Compound  Symmetry  System  Method  Remark  Result
CsKSnZn(010)  Ama2  12.3 Å film  HSE03+SOC  doubtful: it includes the strain energy of another functional's geometry  surface energy σ 0.4 J/m2
Hf<sub>3</sub>Se<sub>6</sub>Te<sub>2</sub>Zr  Cm  isolated sheet, 2 layers  DFT (r2SCAN)  -  electron affinity χ 5.0 eV